DFT results

compound & case & functional & net Bader charge of one zirconium atom located 3.1 Å from the centre of the defect [e] & average Bader charge of 2 O atoms 3.2 Å from the defect center [e] & net Bader charge of one oxygen atom located 3.4 Å from the centre of the defect [e] & net Bader charge of one oxygen atom located 3.5 Å from the centre of the defect [e] & net Bader charge of one oxygen atom located 3.7 Å from the centre of the defect [e] & average Bader charge of 2 Zr atoms 3.9 Å from the defect center [e] \\
\hline
m-ZrO$_{2}$ & fluorine on the oxygen site paired with silicon on the zirconium site (F$_{O}$–Si$_{Zr}$), q = -1, 4-fold coordinated O site, host O–Zr bond lengths 2.15–2.27 Å & DFT (r2SCAN) & 2.66 & -1.31 & -1.36 & -1.31 & -1.36 & 2.66 \\